Calculated properties

With vdW-DF-C09, we obtain for Cl$_\text{O}$ (site 1 of 4) in LaYTa$_2$O$_8$ in #3 (6.25% Cl) a net spin magnetisation per cell of 1 μ_B and a largest local magnetic moment (spin contribution) of 0.567 μ_B.
Calculations on Bi$_\text{Ge}$ in GeSi$_2$O$_6$ in #5 (1 in 4) with PBEsol+D3(BJ) yield a net spin magnetisation per cell of 1 μ_B and a largest local magnetic moment (spin contribution) of 0.140 μ_B.
With r²SCAN+rVV10, we obtain for N$_\text{S}$ (site 3 of 3) in ordered SnS$_{1.5}$Se$_{0.5}$ in #44 (1 in 12) a net spin magnetisation per cell of 1 μ_B and a largest local magnetic moment (spin contribution) of 0.602 μ_B.
With PBE+D3(BJ), we obtain for Ge$_\text{Ga}$ in In$_3$GaAs$_2$Sb$_2$ in #156 (1 in 4) (remark: doubtful) a net spin magnetisation per cell of 0.238 μ_B and a largest local magnetic moment (spin contribution) of 0.052 μ_B.
With DFT (PBE), we obtain for Mo substituting for V in Na3VO4 in I-42m (under +2.4% of biaxial strain in the (001) plane, 1 in 4) a net spin magnetisation per cell of 1 μ_B and a largest local magnetic moment (spin contribution) of 0.752 μ_B.
With PBE+D3(BJ), we obtain for neutral v$_\text{Cd}$ (site 1 of 2) in MgCd$_2$Zn$_3$O$_6$ in #8 (36-atom cell) a net spin magnetisation per cell of 1.987 μ_B and a largest local magnetic moment (spin contribution) of 0.296 μ_B.
Calculations on Ba$_\text{Lu}$ in LuF$_3$ in #164 (1 in 9) with r2SCAN meta-GGA (remark: doubtful) yield a net spin magnetisation per cell of 1 μ_B and a largest local magnetic moment (spin contribution) of 0.115 μ_B.
With DFT (PBEsol), we obtain for neutral Li$_\text{i}$ in ordered Sn$_{0.2}$Si$_{0.8}$C in #160 (30-atom cell) (remark: doubtful: the moment doesn't fit the electron count, so bands are partly filled on this k-mesh) a net spin magnetisation per cell of 0.539 μ_B and a largest local magnetic moment (spin contribution) of 0.018 μ_B.